CaTlSbBr2Cl4 (space group C2), +3% strain applied along the [001] axis; DFT (r2SCAN); longest distance from Sb to its first shell of neighbours: 2.823 Å; mean transverse strain: -0.726 %